Computed values

At the DD-PBE0 level, interstitial O in non-crystalline In-Ga oxide of metal ratio In:Ga = 3:1 (remark: a learned potential made the glass; not checked against measurements; it may sooner change its charge at some sites; a lower hop is often missed) shows a standard deviation over sites of the lowest single-hop barrier (charge -2, the spare oxide ion moves on) of 0.33 eV.

According to HSE06 (relaxed in HSE06), interstitial O in amorphous In-Ga oxide (In:Ga = 1:1) (remark: a learned potential made the glass; not checked against measurements; it may sooner change its charge at some sites; a lower hop is often missed) has a standard deviation over sites of the lowest single-hop barrier (charge -2, the spare oxide ion moves on) of 0.32 eV.

At the hybrid DFT (HSE06) level, interstitial F in amorphous InGaZnO4 of low density (5.24 g/cm³) (remark: a learned potential made the glass; not checked against measurements; a lower hop is often missed; one hop doesn't show how mobile it is) shows a standard deviation over sites of the lowest single-hop barrier for F migration, charge -1 of 0.49 eV.

According to hybrid DFT (HSE06), interstitial H in amorphous In-Sn oxide (In:Sn = 9:1) (remark: a learned potential made the glass; not checked against measurements; in r2SCAN it would probably ionise first at some sites; a larger cell would probably lower r2SCAN's barrier at some sites) has a σ(E$_a$,min) over sites for a single metal-to-metal H hop, q = -1 of 0.26 eV.

According to DFT (r2SCAN), interstitial F in non-crystalline Ga-Zn oxide of metal ratio Ga:Zn = 5:1 (remark: a learned potential made the glass; not checked against measurements; a lower hop is often missed; one hop doesn't show how mobile it is) has a standard deviation over sites of the lowest single-hop barrier for F migration, charge -1 of 0.36 eV.

According to DFT (r2SCAN), an O vacancy holding one H in amorphous In-Ga-Sn oxide (In:Ga:Sn = 4:1:1) (remark: a learned potential made the glass; not checked against measurements; in r2SCAN it would probably ionise first at some sites) has a σ(E$_m$,min) over sites, metal-bound H → OH, q = +1 of 0.26 eV and a σ(E$_a$,min) over sites for a single metal-to-metal H hop, q = +1 of 0.48 eV.

According to hybrid DFT (HSE06), amorphous indium gallium zinc oxide (In:Ga:Zn = 1:3:6 in atomic ratio) with interstitial chlorine (remark: a learned potential made the glass; not checked against measurements; a lower hop is often missed; one hop doesn't show how mobile it is) has a standard deviation over sites of the lowest single-hop barrier for Cl migration, charge -1 of 0.28 eV.

At the HSE06 (relaxed in HSE06) level, interstitial Cl in non-crystalline In-Zn oxide of metal ratio In:Zn = 2:1 (remark: a learned potential made the glass; not checked against measurements; a lower hop is often missed; one hop doesn't show how mobile it is) shows a standard deviation over sites of the lowest single-hop barrier for Cl migration, charge -1 of 0.85 eV.